Simulation summary

Formula & Symmetry & Case & Functional & Remark & Result & measured \\
\hline
AgAuGa2Te4 & I-4 & mobile holes (h⁺) & HSE06+SOC & - & max. power factor/τ (Seebeck magnitude ≥ 100 μV/K, T = 300 K) 4.1 ×10¹⁰ W/(m K² s); max. power factor/τ (Seebeck magnitude ≥ 100 μV/K, T = 600 K) 15 ×10¹⁰ W/(m K² s) & - \\
KLi3Fe(C2O4)3 & C2/c & - & r²SCAN+U & - & √⟨u_a²⟩ of Fe at 298 K 0.127 angstrom; rms displacement of Fe along the b axis at 298 K 0.121 angstrom; Fe c-axis RMS displacement at 298 K 0.122 angstrom; √⟨u_a²⟩ of C at 298 K 0.130 angstrom; rms displacement of C along the b axis at 298 K 0.131 angstrom; C c-axis RMS displacement at 298 K 0.130 angstrom & - \\
SrMg3TiN4 & Cm & - & HSE06 & - & high-frequency relative permittivity 5.26; refr. index 2.29; refractive index anisotropy (Δn) 0.067; optical reflectivity at photon energies below Eg 0.154; electronic polarizability 16.9 Å³ per formula unit & - \\
Nb3B4 & Immm & - & r2SCAN & - & Nb RMS displacement per axis at 0 K 0.029 angstrom; B RMS displacement per axis at 0 K 0.053 angstrom & - \\
NiCo5O12 & P-1 & - & r²SCAN+U+rVV10 & - & phonon free energy Fph(50 K) 85 meV atom⁻¹; phonon free energy Fph(100 K) 85 meV atom⁻¹; phonon free energy Fph(200 K) 80 meV atom⁻¹; phonon free energy Fph(298 K) 70 meV atom⁻¹; phonon free energy Fph(600 K) 7 meV atom⁻¹; phonon free energy Fph(1000 K) -130 meV atom⁻¹ & - \\
Zr2ON2 & P1 & - & r2SCAN & - & Frohlich constant for electrons 1.19; electron polaron binding energy Ep 97 meV; effective mass of the electron polaron 0.88 m_0; Fröhlich α (holes) 1.80; binding energy of the hole polaron 148 meV; averaged LO-phonon energy ELO 80 meV & - \\
TbPS & Pnma & absolute temperature 600 K & r2SCAN & - & phonon thermal conductivity 3.1 W/m-K; isotope-pure lattice thermal conductivity (LTC) 3.1 W/m-K; lattice thermal conductivity of a polycrystal with 100 nm grains 2.5 W/m-K; thermal diffusivity due to phonons 1.5 mm²/s; volumetric specific heat at constant volume 2.00 MJ/(m³ K); heat-capacity-weighted anharmonic linewidth-to-frequency ratio in percent 2.1 & - \\
Bi4GeTe7 & P-3m1 & - & r²SCAN+rVV10 and r²SCAN & - & Raman shift Δν̃ of the most intense peak 109 cm^-1; percentage share of the strongest Raman line in the spectrum's area 40; Raman scattering efficiency of the most intense mode 470000 ×10⁻⁹ per cm per sr; total Raman scattering efficiency 1.2e+06 ×10⁻⁹ per cm per sr; mean ε∞ 27.22 & - \\
antiperovskite Sc3AlC & - & - & r2SCAN & - & Sc RMS displacement per axis at 0 K 0.045 angstrom; Al RMS displacement per axis at 0 K 0.055 angstrom; C RMS displacement per axis at 0 K 0.055 angstrom & - \\
LiMg4Os2H13 & P6_3/mmc & - & r2SCAN & - & nearest-neighbour bond length d(Os–H) 1.68 angstrom; nearest-neighbour bond length d(Mg–H) 1.85 angstrom; nearest-neighbour bond length d(Li–H) 2.13 angstrom & - \\
potassium hexafluorotitanate & P6_3mc & mobile holes (h⁺) & r²SCAN+SOC & The holes are so heavy that they may hop rather than move in bands, which the calculation assumes & thermopower at 600 K for a doping level of 1e+18 cm⁻³ 897 μV K⁻¹; thermopower at 600 K for a doping level of 1e+19 cm⁻³ 699 μV K⁻¹; thermopower at 600 K for a doping level of 1e+20 cm⁻³ 500 μV K⁻¹; thermopower at 600 K for a doping level of 1e+21 cm⁻³ 303 μV K⁻¹ & - \\
hafnium oxide & Pmn2_1 & absolute temperature 600 K & r2SCAN & - & third- to second-order force ratio F3/F2 in percent at classical thermal displacements 17; 4ph percentage of the scattering rate of heat-carrying modes 8; wave-like tunneling share of κL in percent 7 & - \\
α-lead dioxide & - & - & r2SCAN & - & average linear CTE at 100 K 2.1 ppm/°C; average linear CTE at 200 K 5.0 ppm/°C; average linear CTE at 300 K 6.7 ppm/°C; average linear CTE at 400 K 7.6 ppm/°C; average linear CTE at 500 K 8.1 ppm/°C; average linear CTE at 700 K 8.6 ppm/°C & PbO2 (P42/mnm): linear thermal expansion coefficient 7.9 10⁻⁶/K (298 to 366 K) \\
Y3NbO7 & P-1 & mobile holes (h⁺) & HSE06+SOC & - & thermopower at 900 K for a doping level of 1e+18 cm⁻³ 827 μV K⁻¹; thermopower at 900 K for a doping level of 1e+19 cm⁻³ 629 μV K⁻¹; thermopower at 900 K for a doping level of 1e+20 cm⁻³ 431 μV K⁻¹; thermopower at 900 K for a doping level of 1e+21 cm⁻³ 235 μV K⁻¹ & - \\
Sr3Fe2O5Cl2 & I4/mmm & - & r²SCAN+U & - & Cl c-axis RMS displacement at 298 K 0.110 angstrom; u_rms,⊥c(Cl, 298 K) 0.100 angstrom & - \\
K3(B12H12)I & R-3m & - & HSE06 & - & high-frequency relative permittivity 2.89; refr. index 1.70; refractive index anisotropy (Δn) 0.005; optical reflectivity at photon energies below Eg 0.067; electronic polarizability 31.0 Å³ per formula unit & - \\
Ce2CdO2Se2 & P4_2/nmc & absolute temperature 300 K & r2SCAN & - & median group velocity of heat-carrying phonons along the direction of highest thermal conductivity 1.6 km s⁻¹; median heat-carrier lifetime in the most thermally conductive direction 8.8 ps & - \\
B & Pnnm & at 300 K & r2SCAN & - & median group velocity of heat-carrying phonons along the direction of highest thermal conductivity 9.2 km s⁻¹; median heat-carrier lifetime in the most thermally conductive direction 32 ps & - \\
perovskite sodium manganese trifluoride & - & - & r²SCAN+U & - & ΔE_hull 0.0 meV atom⁻¹; mass per unit volume 3.55 g/cc & density 3.492 g/cm³ (X-ray density) \\
Y3AgO6 & P-1 & absolute temperature 300 K & r2SCAN & - & third- to second-order force ratio F3/F2 in percent at classical thermal displacements 15; 4ph percentage of the scattering rate of heat-carrying modes 4; wave-like tunneling share of κL in percent 4 & - \\
La2AuP2O & C2/m & - & HSE06+SOC & - & σ/τ (undoped, 300 K) 0.081 ×10¹⁸ per Ω m s; σ/τ (undoped, 600 K) 1.2 ×10¹⁸ per Ω m s; σ/τ (undoped, 900 K) 3.7 ×10¹⁸ per Ω m s & - \\
BiCuMo2O8 & P1 & holes & r²SCAN+SOC & The undoped crystal's own electrons and holes change the coefficient by 10 μV/K or more up to 10¹⁸ per cm³ at 600 K and up to 10²⁰ at 900 K, and the second set's often at heavier doping and lower temperature too. Those values, of which some even have their sign reversed, hang on the gap, and on giving electrons and holes the same relaxation time. r2SCAN usually makes a gap too narrow. HSE06 gives these bands a gap of 1.65 eV; The holes are so heavy that they may hop rather than move in bands, which the calculation assumes & thermopower at 300 K for a doping level of 1e+18 cm⁻³ 727 μV K⁻¹; thermopower at 300 K for a doping level of 1e+19 cm⁻³ 529 μV K⁻¹; thermopower at 300 K for a doping level of 1e+20 cm⁻³ 330 μV K⁻¹; thermopower at 300 K for a doping level of 1e+21 cm⁻³ 134 μV K⁻¹ & - \\
Ba3SeS2 & P-3m1 & - & r²SCAN+rVV10 & - & phonon free energy Fph(50 K) 22 meV atom⁻¹; phonon free energy Fph(100 K) 16 meV atom⁻¹; phonon free energy Fph(200 K) -10 meV atom⁻¹; phonon free energy Fph(298 K) -47 meV atom⁻¹; phonon free energy Fph(600 K) -206 meV atom⁻¹; phonon free energy Fph(1000 K) -475 meV atom⁻¹ & - \\
scheelite-type barium tungstate & - & 3d5/2 core orbital of barium & HSE06 & - & binding energy relative to the valence band maximum 772.64 eV & - \\